Computed values

The reaction Ru(EtCp)2 → C14H17Ru* + H* (by C-H scission; Ru(EtCp)2 = bis(ethylcyclopentadienyl)ruthenium) on clean Ru(10-10) (0.92 nm² cell) was studied in r²SCAN+rVV10 (remark: crowded by its periodic images; its electronic state is in doubt; r2SCAN+rVV10's magnetism here may be an artefact), where its q_B(reacting Ru, TS) from Bader charge analysis equals 0.11 e, its q_B(reacting C, TS) from Bader charge analysis equals -0.27 e and its q_B(reacting H, TS) from Bader charge analysis equals -0.05 e.